Computed values

With r2SCAN, we obtain for a Zn atom (bonded to 4 O; 2.25 Å from the defect) at an O vacancy with one H 3.9 Å away (charge -1; as H on metal; the missing O was bonded to 1 In and 2 Ga; the metals nearest to the vacant site are In at 1.4 Å, Ga at 1.7 Å, Zn at 2.2 Å, Ga at 2.8 Å and Zn at 3.6 Å) in amorphous In-Ga-Zn oxide (In:Ga:Zn = 1:2:1) (remark: such values missed their lab check; a learned potential made the glass; metals trap two of the electrons, and in HSE06 such forms are almost never as stable as charge +1) a quadrupole coupling C_Q of ⁶⁷Zn of -22.5 MHz and a field-gradient asymmetry η of 0.76.
With binary-encounter-Bethe (BEB) theory on G0W0 levels//ωB97X-D3(BJ), we obtain for gaseous SrMe (name: methylstrontium) (remark: not checked against measurements) a total electron-impact ionization cross section at 50 eV of 10.0 Å², a total electron-impact ionization cross section at 70 eV of 9.37 Å², a total electron-impact ionization cross section at 100 eV of 8.28 Å², a total electron-impact ionization cross section at 200 eV of 5.80 Å², a total electron-impact ionization cross section at 500 eV of 3.11 Å² and a total electron-impact ionization cross section at 1000 eV of 1.82 Å².
With r²SCAN on r²SCAN+rVV10 geometries, we obtain for a surface Si atom (bonded to 3 N, and to N of the adsorbate; 0.3 Å below the adsorbate-free surface's top heavy atom; one of 3 alike) beside intact adsorbed Ti(NMe2)4 on bare β-Si3N4(0001) (coverage 0.67 per nm²) (remark: the surface is metastable, as it has a lower form; at best metastable, as a reacted form is lower) a Bader charge of Si (ground state) of 3.03 e, a Bader charge of Si (with the core hole, counting its charge) of 2.92 e and a range of the initial-state Si 2p3/2 shifts over the like atoms (highest less lowest) of 0.16 eV.
With HSE06, we obtain for substitutional C on an O site with added F near the amorphous SiO2/amorphous InGaZnO4 interface (at a depth of 1.7 Å in amorphous InGaZnO4 from interface 1) (remark: one site in one model; the passivant doesn't stay bonded at the defect; includes a wider rearrangement of the stack; not checked against measurements) a binding energy (positive if bound) relative to a free F atom (charge 0 before and after) of 3.88 eV and a binding energy (positive if bound) relative to a free F atom (charge -1 before and after) of 4.01 eV.